{"compound": "BaIrRhO₆", "space_group": "P-31c, trigonal", "method": "DFT-r2SCAN", "average DOS within approximately ±0.4 eV of the Fermi level [states/eV per atom]": 0.553, "energy difference ΔE with respect to the P312 ordered configuration [meV atom⁻¹]": -0.279}
{"compound": "silicon diphosphide", "space_group": "Pa-3, cubic", "system": "fixed GeP₂ cell", "method": "TM", "average DOS within approximately ±0.4 eV of the Fermi level [states/eV per atom]": 0.135}